DFT results

In the lab, unstrained LiNbO3 (ferroelectric, R3c) shows an optical gap of 3.78 eV (direct, optical absorption). At the GW (G0W0@HSE06) level, rhombohedral LiNbO$_3$ (space group #161) (uniaxial strain ε = +2.4% along [0001]) shows a calculated band gap E$_g$ of 5.58 eV.
At the PBEsol level, NbW3 (space group P4/mmm) shows an atomic volume of 16.1 A^3/atom.
According to r2SCAN+D4, Sr$_2$Sb$_2$O$_7$ weberite (biaxially strained by -1.6% in the (001) plane) has a calculated minimum vertical band gap of 2.887 eV.
At the SevenNet-l3i5 (machine-learned potential) level, Mg2ZnO3 (space group Immm) shows an atomic volume of 10.9 A^3/atom.
At the HSE06 level, Zr$_2$PdN (space group #194) (remark: doubtful: it includes the strain energy of another functional's geometry) shows an enthalpy of formation of -1.18 eV/atom.
According to MACE-MPA-0 (machine-learned potential), Ni$_3$GaSi$_2$ (space group #191) has a bulk modulus of 161 GPa.
At the r²SCAN level, BaCa$_2$Se$_2$S (space group #44) shows a mass density of 3.921 g cm⁻³, a mean NN distance of 2.946 angstrom, a mean interatomic distance between sulfur and its 6 nearest neighbouring atoms of 3.033 angstrom and a mean interatomic distance between selenium and its 6 nearest neighbouring atoms of 3.084 angstrom.
According to r²SCAN, Au$_3$Pt (space group #139) has a density of states within about 0.2 eV of the Fermi energy of 0.299 states/eV per atom, an average Fermi velocity of 9.621 10⁵ m/s, an unscreened plasma energy averaged over polarisation directions of 6.904 eV, a ħω_p,ab of 6.667 eV, a bare c-axis plasma frequency ω$_p$,c of 7.355 eV and an orientation-averaged ρλ product of 11.06 10⁻¹⁶ Ω m².